First-principles data

rev-vdW-DF2 run on akimotoite (MgSiO3) (R-3), As substituting for Mg, 1 in 8 (remark: doubtful: it includes the strain energy of another functional's geometry) finished: substitutional energy = 8.56 eV
HSE run on MgHg2Zn2Te5 (Cm), neutral Hg-on-Zn antisite (site 1 of 2), 30-atom cell finished: computed largest spacing between adjacent energy levels near the Fermi level = 0.992 eV, computed E_LUMO − E_HOMO = 0.992 eV
HSE run on ordered Zr0.6Ti0.4N (#139) finished: D(E) averaged from about 0.2 eV below to about 0.2 eV above E_F = 0.340 states/eV per atom
r²SCAN run on CuF6LiNa (#149), (11-20) face, 10.1 Å thick finished: nearest-neighbor distance averaged over all atoms = 1.878 angstrom, slab thickness between the outermost nuclei = 9.408 angstrom, closest atom–atom distance = 1.748 angstrom
GGA-PBEsol run on CoSiZr (#11), (010) face, 5.7 Å thick finished: D(E) averaged from about 0.2 eV below to about 0.2 eV above E_F = 0.917 states/eV per atom
GGA-PBEsol run on Cu3Pt4W (#139), (100) face, 9.7 Å thick finished: D(E) averaged from about 0.2 eV below to about 0.2 eV above E_F = 0.692 states/eV per atom
rVV10 run on Cl3H2ILa2 (#156), neutral F in an interstitial position, 32-atom supercell (remark: doubtful: the moment doesn't fit the electron count, so bands are partly filled on this k-mesh) finished: total magnetization of the cell = 0.778 μ_B, maximum site-projected spin moment = 0.201 μ_B
PBEsol+D3(BJ) run on ordered CdS0.2Te0.8 (#8), As on the Te site (site 4 of 4), 1 out of 12 finished: substitutional energy = 1.23 eV